| formula | symmetry | case | functional | remark | result |
|---|---|---|---|---|---|
| reaction SiH$_3$CH$_3$* → CH$_3$* + SiH$_3$* on Si-terminated C54-TiSi$_2$(111) precovered with 1.7 C$_6$H$_6$ per nm² | - | in-plane cell area 1.82 nm² | r2SCAN+rVV10//rev-vdW-DF2 | the same calculation in rev-vdW-DF2 missed its lab check on clean surfaces' barriers | E$_a$ of the reverse step, with the products adsorbed apart as the reference 0.78 eV; apparent activation barrier, referenced to the gas-phase reactant 0.36 eV |
| Sc segregated at the Σ5 (210)[001] symmetric tilt grain boundary in bcc Mo | - | areal solute density 1/0.89 nm⁻² | r²SCAN | this method missed its lab check | segregation energy at the most stable site, relative to a substitutional site in bulk Mo (negative = favorable segregation) -0.61 eV |
| adsorbed Si$_2$H$_6$ reacting with adsorbed Cl to give adsorbed SiH$_3$SiH$_2$ plus adsorbed HCl on the Si-terminated (110) surface of Mo$_3$Si precovered with 8.9 Cl per nm² | - | in-plane cell area 1.35 nm² | harmonic transition-state theory on optB88-vdW//rev-vdW-DF2 | the same calculation in rev-vdW-DF2 missed its lab check on clean surfaces' barriers; the layer rearranges into a higher form than its reference, and a lower one may exist; the barrier may be too high, as the path starts above the reactants' lowest state; the surface itself rearranges | log10 of the reverse rate constant in s⁻¹ at 300 °C, per site at unit coverages 0.8 |
| Ga$_2$O$_3$ in the amorphous phase | - | O atom (neighbours Ga at 1.89 Å (which has 5 O), Ga at 1.90 Å (4 O), Ga at 1.99 Å (5 O), Ga at 2.10 Å (4 O); 3.97 Å from the defect) at an O vacancy holding one H (charge -1; as H on metal; the missing O was bonded to 3 Ga; nearest metals Ga at 1.6 Å, Ga at 1.9 Å, Ga at 2.1 Å, Ga at 3.2 Å and Ga at 3.4 Å) | HSE06 on r2SCAN geometries | such values missed their lab check; a learned potential made the glass; metals trap two of the electrons | electric quadrupole coupling constant C_Q of the O-17 nucleus 2.86 MHz; electric field gradient asymmetry parameter 0.40 |
| niobium monocarbide | #225 | Li dopant on a Nb site (Li$_{\mathrm{Nb}}$), chemical-potential range limited by precipitation of the pure elements or by vacancies forming spontaneously, without other compounds as competing phases | r²SCAN | not checked against measurements; may not be converged with the cell's size | solution energy of Li under Nb-rich conditions, relative to bulk Li 0.65 eV; solution energy of Li under C-rich conditions, relative to bulk Li 0.59 eV |
| non-crystalline InGaZnO$_4$ formed by cooling at 270 kelvin per picosecond | - | O atom (bonded to 1 In, 1 Ga and 1 Zn; 2.51 Å from the defect) at an O vacancy (charge +2; the missing O was bonded to 1 In, 1 Ga and 1 Zn; nearest metals Zn at 1.9 Å, In at 2.2 Å, Zn at 2.5 Å, Ga at 3.1 Å and Zn at 3.4 Å) | r²SCAN | such values missed their lab check; a learned potential made the glass; includes a lasting rearrangement of the glass | electric quadrupole coupling constant C_Q of the O-17 nucleus 5.37 MHz; electric field gradient asymmetry parameter 0.42 |
| the gas-phase protolysis InF3 + (CH3)2NNH2 → In(CH3N(CH3)NH)F2 + HF | - | - | collision-limit rate theory on PW6B95-D3(BJ)//ωB97X-D3(BJ) | the same calculation in ωB97M-V missed its lab check on rates; no saddle was found, and the real rate may be far lower; the pair may be trapped as a complex | common logarithm of an upper bound on the second-order rate coefficient in cm³ molecule⁻¹ s⁻¹ at 100 °C in the infinite-pressure limit -11.2; common logarithm of an upper bound on the second-order rate coefficient in cm³ molecule⁻¹ s⁻¹ at 200 °C in the infinite-pressure limit -11.0; common logarithm of an upper bound on the second-order rate coefficient in cm³ molecule⁻¹ s⁻¹ at 300 °C in the infinite-pressure limit -10.9; common logarithm of an upper bound on the second-order rate coefficient in cm³ molecule⁻¹ s⁻¹ at 400 °C in the infinite-pressure limit -10.9 |
| zinc-blende SiGe | F-43m | interstitial F next to interstitial O, an ordered alloy, charge 0, spin 1/2, about Cs symmetry, nucleus: Ge with 3 Si at 2.38 to 2.40 Å and 1 O at 2.61 Å, with the most spin | HSE06 | this charge is never the stable one; sensitive to the k-mesh; the isotropic part lacks core polarization | ⁷³Ge principal hyperfine coupling constant of smallest magnitude -51.5 MHz; principal HFCC A(⁷³Ge), intermediate in magnitude -52.5 MHz; principal component of A(⁷³Ge) with the largest absolute value -113 MHz |